Simulation summary

InGaZnO₄ in the amorphous phase, O atom (bonded to 3 In and 1 Zn; 3.04 Å from the defect) at an O vacancy holding two H (charge 0; as two H on metals; the missing O was bonded to 2 In and 1 Zn; nearest metals In at 2.0 Å, In at 2.4 Å, Zn at 3.2 Å, Ga at 3.3 Å and Ga at 3.6 Å)
functional: r2SCAN
remark: such values missed their lab check; a learned potential made the glass
quadrupole coupling C_Q of ¹⁷O: -1.37 MHz
field-gradient asymmetry η: 0.88

amorphous InGaO_x (In/Ga = 3/1), O atom (bonded to 2 In and 1 Ga at 1.88 to 2.12 Å), pristine, quenched model 3
functional: HSE06 on r2SCAN geometries
remark: such values missed their lab check; a learned potential made the glass
quadrupole coupling C_Q of ¹⁷O: -4.16 MHz

amorphous InZnO_x (In/Zn = 1/1), O atom (bonded to 3 In and 1 Zn; to 2 In and 1 Zn without the defect; 3.62 Å from the defect) at interstitial H (charge -1; as a hydroxyl; nearest metals In at 2.6 Å, In at 2.6 Å, Zn at 2.7 Å, In at 2.7 Å and Zn at 2.7 Å)
functional: HSE06 on r2SCAN geometries
remark: such values missed their lab check; a learned potential made the glass; the structure isn't a minimum in HSE06; it may ionize in a larger cell; metals trap two of the electrons, and in HSE06 such forms are almost never as stable as charge +1; includes a lasting rearrangement of the glass; the sign means little, as η is near 1
quadrupole coupling C_Q of ¹⁷O: 2.82 MHz

amorphous In-Ga-Zn oxide (In:Ga:Zn = 3:1:2), O atom (bonded to 2 In and 1 Ga at 1.95 to 2.10 Å), defect-free, quenched sample 1
functional: HSE06 on r2SCAN geometries
remark: such values missed their lab check; a learned potential made the glass
quadrupole coupling C_Q of ¹⁷O: 5.08 MHz